Calculated properties

SrO2 [I4/mmm], compare: structure by BEEF-vdW against the same structure relaxed again -> BEEF-vdW energy relative to the lower-energy structure reported in its trial 35 meV/atom